Simulation summary

crystal & space group & method & bulk modulus B [GPa] \\
\hline
Sn$_{2}$Zr$_{5}$C$_{3}$ & R$\bar{3}$m & r2SCAN meta-GGA & 149 \\